Computed values

According to G0W0@ωB97X-D3(BJ)//ωB97X-D3(BJ), gaseous GeMe(OMe) (name: methoxo(methyl)germanium) (remark: not checked against measurements) has a vertical ionization energy from occupied level 9 (counted from the HOMO, degenerate levels as one) of 21.9 eV, a vertical ionization energy from occupied level 10 (counted from the HOMO, degenerate levels as one) of 22.5 eV and a vertical ionization energy from occupied level 11 (counted from the HOMO, degenerate levels as one) of 30.4 eV.